Simulation summary

crystal & case & method & remark & ¹⁷O QCC (C_Q) [MHz] & asymmetry parameter η of the electric field gradient tensor \\
\hline
low-density non-crystalline InGaZnO4 (mass density 4.75 g/cm³) & O atom (bonded to 1 In, 1 Ga and 1 Zn at 1.87 to 2.14 Å), melt-quench model no. 3, without defects & r2SCAN & such values missed their lab check; a learned potential made the glass & 4.91 & 0.53 \\